Simulation summary

compound & system & theory & remark & log10 of the reaction probability per collision from the gas (300 °C, if the layer doesn't block it) \\
\hline
the reaction CH3CH2OH* → CH3CH2O* + H* on Ru(0001) precovered with 1.3 dmpd per nm² & 1.59 nm² cell, dmpd: 2,4-dimethylpentadienyl & harmonic transition-state theory on RPBE//rev-vdW-DF2 & any barrier to entering the layer is left out & -9.7 \\
surface reaction CH$_{3}$CH$_{2}$OH* → CH$_{2}$CH$_{2}$OH* + H* over Rh(111) at a Me-amd coverage of 2.5 per nm² & 1.57 nm² cell, Me-amd: N,N'-dimethylacetamidinate & harmonic transition-state theory on rev-vdW-DF2 & this method missed its lab check on clean surfaces' barriers; any barrier to entering the layer is left out & -3.6 \\
the reaction MoOCl3* → MoOCl2* + Cl* on Mo(110) precovered with 10.7 NH per nm² & 1.12 nm² cell & harmonic transition-state theory on r²SCAN+rVV10//rev-vdW-DF2 & the same calculation in rev-vdW-DF2 missed its lab check on clean surfaces' barriers; the layer rearranges into a higher form than its reference, and a lower one may exist; may be too fast, as any rise to the separated fragments isn't counted & 0.0 \\
the reaction IrCp(CO)2* → IrCp(CO)* + CO* on Ir(111) precovered with 1.9 (Cp) per nm² & 1.61 nm² cell & harmonic transition-state theory on rev-vdW-DF2 & this method missed its lab check on clean surfaces' barriers; the layer has a lower arrangement that the search missed; may be too fast, as any rise to the separated fragments isn't counted & 0.0 \\